{"formula": "amorphous oxide of In and Zn in the atomic ratio 5:1", "case": "In atom (bonded to 5 O; to 4 O without the defect; 3.43 Å from the defect) at interstitial H (charge +1; as a hydroxyl; nearest metals In at 2.6 Å, In at 2.7 Å, In at 2.8 Å, In at 2.9 Å and In at 3.0 Å)", "xc": "r2SCAN meta-GGA", "remark": "not checked against measurements; a learned potential made the glass; without the cell's charged background, about 0.2 eV higher per unit of positive charge; with the core hole its sign may differ", "initial-state In 1s binding-energy shift (relative to its element's mean in the defect-free film) [eV]": 0.71, "initial-state In 1s binding-energy shift (relative to the same atom without the defect) [eV]": 0.00}
{"formula": "amorphous 3:1:1 indium-gallium-zinc oxide", "case": "In atom (bonded to 6 O; to 5 O without the defect; 3.64 Å from the defect) at interstitial H (charge -1; as H on metal; nearest metals In at 1.8 Å, In at 2.2 Å, In at 2.8 Å, Ga at 3.6 Å and In at 3.6 Å)", "xc": "r2SCAN meta-GGA", "remark": "not checked against measurements; a learned potential made the glass; the structure isn't a minimum in HSE06; usually not the lowest form at this charge; includes a lasting rearrangement of the glass; without the cell's charged background, about 0.2 eV higher per unit of positive charge; with the core hole its sign may differ", "initial-state In 1s binding-energy shift (relative to its element's mean in the defect-free film) [eV]": -0.22, "initial-state In 1s binding-energy shift (relative to the same atom without the defect) [eV]": -0.12}